Computed values

H-phase Ti2AlN(0001) grown on orthorhombic CaNb2O4(010) by r2SCAN+rVV10 -> shortest distance across 3.54 Å, interface dipole 2.58 eV
α-SeO2(100) grown on SiO2(101) [P41212] by r2SCAN+rVV10 -> shortest distance across 1.66 Å, interface dipole -0.95 eV